DFT results

Formula; Symmetry; System; Theory; Remark; Density of states within about 0.2 eV of the Fermi energy [states/eV per atom]
diamond-cubic Ge; Fd-3m; -; GGA-PBE; -; 0.009
Sn2CGe; P3m1; (11-20) surface, 5.9 Å film; GGA-PBEsol; doubtful; 0.268